According to r2SCAN, LaPaO4 (P4/mmm) has a V/N of 14.0 Å³ per atom.

According to HSE06, rhombohedral BaSi(BO$_{3}$)$_{2}$ (R-3) has a V/N of 11.0 Å³ per atom.

According to rev-vdW-DF2, rhombohedral Lu$_{2}$O$_{2}$IBr (R-3m) has a V/N of 21.1 Å³ per atom.

According to r2SCAN+rVV10, triclinic Tl$_{4}$V$_{2}$O$_{7}$·2H$_{2}$O (P-1) has a V/N of 15.4 Å³ per atom.

According to r2SCAN+rVV10, monoclinic La$_{2}$SiCl$_{2}$ (C2/m) has a V/N of 28.9 Å³ per atom.

According to r2SCAN+rVV10, orthorhombic HfOBr$_{2}$ (Immm) has a V/N of 24.4 Å³ per atom.

At the r2SCAN level, NaYTl2 (P4/mmm) shows a V/N of 26.4 Å³ per atom.

At the r2SCAN+rVV10 level, monoclinic KIBrCl (C2/m) shows a V/N of 35.3 Å³ per atom.

According to r2SCAN, trigonal SrAl$_{2}$Si$_{2}$O$_{8}$ (P-3) has a V/N of 13.7 Å³ per atom.

According to r2SCAN+rVV10, hexagonal ErOCl (P6$_{3}$mc) has a V/N of 18.5 Å³ per atom.

According to r2SCAN, rhombohedral CaIrH$_{6}$ (R3m) has a V/N of 11.2 Å³ per atom.

According to PBE, orthorhombic V$_{2}$BeAl$_{4}$Si (Pmm2) has a V/N of 13.5 Å³ per atom.

According to r2SCAN, tetragonal MgPt$_{5}$Si (P4/mmm) has a V/N of 15.4 Å³ per atom.

At the PBEsol level, SrAs (P-62m) shows a V/N of 29.9 Å³ per atom.

According to r2SCAN, hexagonal WCoP$_{2}$ (P6$_{3}$/mmc) has a V/N of 13.1 Å³ per atom.

According to r2SCAN+rVV10, rhombohedral KGeBr$_{3}$ (R3c) has a V/N of 33.8 Å³ per atom.